Simulation summary

crystal, case, theory, remark, result
"Ni(100) slab, initially bare, with H surface coverage of 16.7 atoms per square nanometre", "reaction H(g) → H(surface), periodic surface cell, 0.96 nm² in area", r2SCAN+rVV10, this method missed its lab check, "coverage-averaged reaction energy, 0 → this coverage -2.94 eV"
"initially bare monoclinic HfO2(-111), after replacing 5.3 O per nm² by 2 Br each", "reaction O(surface) + Br2(g) → 2 Br(surface) + 1/2 O2(g), 1.31 nm² cell", rev-vdW-DF2//r2SCAN+rVV10, "not checked against measurements; a rebuilt layer, which a real surface needn't reach", "coverage-averaged reaction energy, 0 → this coverage 0.77 eV"
"Al(110) slab, initially bare, with N surface coverage of 13.3 atoms per square nanometre", "reaction 1/2 N2(g) → N(surface), periodic surface cell, 0.90 nm² in area", r2SCAN+rVV10, "this method missed its lab check; a rebuilt layer, which a real surface needn't reach", "coverage-averaged reaction energy, 0 → this coverage -2.35 eV; mean differential reaction energy over the coverage step from 8.9 per nm² to this coverage -3.03 eV"
"W(110) slab, initially bare, with O surface coverage of 3.5 atoms per square nanometre", "reaction 1/2 O2(g) → O(surface), periodic surface cell, 0.85 nm² in area", rev-vdW-DF2//r2SCAN+rVV10, r2SCAN+rVV10 missed its lab check, "coverage-averaged reaction energy, 0 → this coverage -4.39 eV; mean differential reaction energy over the coverage step from 1.2 per nm² to this coverage -4.44 eV"
"OH-terminated amorphous InGaZnO4 (restructured, HCl uptake of 3.4 molecules nm⁻²)", "reaction HCl(g) → HCl(surface, split or whole), periodic surface cell, 1.16 nm² in area", r2SCAN+rVV10, "not checked against measurements; a rebuilt layer, which a real surface needn't reach; one patch of a glass that a learned potential made", "coverage-averaged reaction energy, 0 → this coverage -1.71 eV; mean differential reaction energy over the coverage step from 1.7 per nm² to this coverage -1.58 eV"
H/AlN(10-10) with 13.0 H atoms nm⁻² adsorbed on the originally clean surface, "reaction 1/2 H2(g) → H(surface), periodic surface cell, 0.93 nm² in area", r2SCAN+rVV10, not checked against measurements, "coverage-averaged reaction energy, 0 → this coverage -0.85 eV; mean differential reaction energy over the coverage step from 8.6 per nm² to this coverage -0.75 eV"
fluorinated bixbyite In2O3(111) slab with 3.4 F_bridge per nm² plus 0.6 adsorbed HF per nm², "reaction HF(g) → HF(surface, split or whole), periodic surface cell, 1.78 nm² in area", r2SCAN+rVV10, not checked against measurements, "coverage-averaged reaction energy, 0 → this coverage -1.34 eV"
S/NiAl(110) with 4.3 S atoms nm⁻² adsorbed on the originally clean surface, "reaction 1/2 S2(g) → S(surface), periodic surface cell, 0.92 nm² in area", rev-vdW-DF2//r2SCAN+rVV10, r2SCAN+rVV10 missed its lab check, "coverage-averaged reaction energy, 0 → this coverage -2.41 eV; mean differential reaction energy over the coverage step from 1.1 per nm² to this coverage -2.39 eV"
siloxane-bridged α-quartz SiO2(0001) with 3.5 HBr/nm² adsorbed on the bare surface, "reaction HBr(g) → HBr(surface, split or whole), periodic surface cell, 1.44 nm² in area", HSE06//r2SCAN+rVV10, "not checked against measurements; a rebuilt layer, which a real surface needn't reach", "coverage-averaged reaction energy, 0 → this coverage -0.45 eV; mean differential reaction energy over the coverage step from 2.8 per nm² to this coverage -0.44 eV"
"fluorinated rutile SnO2 (110) facet with 4.7 × 10¹⁴ terminal F/cm² and 4.7 × 10¹⁴ bridging F/cm², after replacement of 3.1 × 10¹⁴ O/cm² by 2 F each", "reaction O(surface) + 2 HF(g) → 2 F(surface) + H2O(g), periodic surface cell, 1.29 nm² in area", r2SCAN+rVV10, "not checked against measurements; a rebuilt layer, which a real surface needn't reach; sensitive to the slab's thickness", "coverage-averaged reaction energy, 0 → this coverage -0.39 eV; mean differential reaction energy over the coverage step from 2.3 per nm² to this coverage -0.89 eV"
"Ir(100) slab, initially bare, with H surface coverage of 20.4 atoms per square nanometre", "reaction 1/2 H2(g) → H(surface), periodic surface cell, 1.18 nm² in area", RPBE//r2SCAN+rVV10, r2SCAN+rVV10 missed its lab check, "coverage-averaged reaction energy, 0 → this coverage -0.42 eV; mean differential reaction energy over the coverage step from 13.6 per nm² to this coverage -0.20 eV"
"initially bare monoclinic ZrO2(-111), after adsorbing 1.5 HCl per nm²", "reaction HCl(g) → HCl(surface, split or whole), 1.33 nm² cell", HSE06//r2SCAN+rVV10, not checked against measurements, "coverage-averaged reaction energy, 0 → this coverage -1.77 eV; mean differential reaction energy over the coverage step from 0.8 per nm² to this coverage -1.76 eV"
"Si(110):H, one H on each top Si atom, after substituting Cl for 2.4 H per nm²", "reaction H(surface) + HCl(g) → Cl(surface) + H2(g), periodic surface cell, 1.25 nm² in area", rev-vdW-DF2//r2SCAN+rVV10, r2SCAN+rVV10 missed its lab check on metals, "coverage-averaged reaction energy, 0 → this coverage -0.83 eV; mean differential reaction energy over the coverage step from 0.8 per nm² to this coverage -0.83 eV"
Cl-terminated Si0.5Ge0.5(100)-(2×1) (one Cl per dimer atom) after adsorption of 0.8 O atoms/nm², "reaction 1/2 O2(g) → O(surface), periodic surface cell, 1.23 nm² in area", r2SCAN+rVV10, "this method missed its lab check on metals; a rebuilt layer, which a real surface needn't reach; one random arrangement of the alloy", "coverage-averaged reaction energy, 0 → this coverage -3.71 eV"
initially bare wurtzite ZnO(10-10) after replacing 8.9 O per nm² by 2 F apiece, "reaction O(surface) + F2(g) → 2 F(surface) + 1/2 O2(g), periodic surface cell, 1.34 nm² in area", r2SCAN+rVV10, not checked against measurements, "coverage-averaged reaction energy, 0 → this coverage -4.73 eV"
Mo(110) with 7.2 Cl atoms per nm² coadsorbed with a pre-existing (2×1) half monolayer of O in three-fold hollow sites, "reaction 1/2 Cl2(g) → Cl(surface), periodic surface cell, 1.12 nm² in area", r2SCAN+rVV10, "this method missed its lab check; a rebuilt layer, which a real surface needn't reach", "coverage-averaged reaction energy, 0 → this coverage -2.17 eV; mean differential reaction energy over the coverage step from 3.6 per nm² to this coverage -1.67 eV"